SrAu2 (Imma), (010) surface by DFT (PBE) -> work function 2.3 eV
ScRhSi (Pnma), (101) surface by DFT (r2SCAN) -> work function 3.4 eV
RbNaPd4P4 (Amm2), (100) surface by DFT (r2SCAN) -> work function 1.8 eV
B2 YRh (Pm-3m), (110) surface by r2SCAN+rVV10 -> work function 3.7 eV
MgPt$_2$TiO$_4$ (#12), (10-1) surface by DFT (r2SCAN) -> work function 4.7 eV
Pb$_2$BiTe$_4$ (#166), (0001) surface by DFT (r2SCAN) -> work function 5.6 eV
KAcSbH (#129), (001) surface by r2SCAN+rVV10 -> work function 2.8 eV
LiZrGa$_2$ (#123), (101) surface by r2SCAN+rVV10 -> work function 3.6 eV
KAcRh$_4$As$_4$ (#12), (100) surface by r2SCAN+rVV10 -> work function 1.7 eV
NdPt$_2$H$_2$ (#191), (11-20) surface by DFT (r2SCAN) -> work function 4.0 eV
La$_2$Ni$_2$In (#65), (111) surface, no spin by DFT (PBE) -> work function 3.1 eV
WAl (#129), (001) surface by DFT (PBE) -> work function 3.7 eV